DFT results

Formula; Space group; Functional; ωp,max [eV]; Ratio of the highest to the intermediate plasma energy ħω_p
Tb3HfS6; Pnnm; r²SCAN+rVV10; 3.25; 3.8
Nb4NiP; No. 124; r²SCAN+rVV10; 3.46; 1.3
Nb8NiPTe8; No. 18; r²SCAN+rVV10; 3.04; 5.7